DFT results

Compound & Case & Functional & Remark & Result \\
\hline
Al-for-Co substitution at the Σ9 (221)[1-10] STGB of fluorite-structured CoSi2 & solute concentration per unit boundary area: 0.79 nm⁻² & r2SCAN meta-GGA & - & smallest distance between an aluminum atom and any silicon atom 2.42 Å; smallest distance between an aluminum atom and any cobalt atom 2.42 Å; Bader charge on the aluminum solute 1.98 e; Δδ_n (normal expansion, relative to clean GB) 0.04 Å \\
the reaction Al(CH3CH(CH2)CH3)2(Cp)* → Al(CH3CH(CH2)CH3)(Cp)* + CH3CH(CH2)CH3* on Al-terminated D023-ZrAl3(110) & - & harmonic transition-state theory on RPBE//rev-vdW-DF2 & the reactant is unbound in this method, so this means little & log10(k_f/s⁻¹) at 200 °C 12.7; log10(k_f/s⁻¹) at 300 °C 12.7; log10(k_f/s⁻¹) at 400 °C 12.6 \\
Ag adatom on adsorbate-free, siloxane-terminated α-quartz SiO2(0001), single-adatom limit & - & r2SCAN+rVV10 & - & d(ad–O), shortest, most stable site 2.98 Å; Δz from the clean surface's topmost atom, at the most stable binding site 2.27 Å; Bader charge at the preferred adsorption site 0.04 e; adatom local spin magnetic moment, magnitude, by Hirshfeld analysis at the energetically most favorable site 0.86 μ_B \\
Ru(0001)-(2×2)-O (hcp hollow, 1/4 ML) & band of the Hf-Cl stretch of Cl bonded to Hf (one mode per cell) at the reacting site after the step HfCl4 → HfCl3* + Cl*, computational cell 1.0 nm² in area & rev-vdW-DF2 & the product may have lower forms & mean length of the bonds involved in the stretch 2.357 Å \\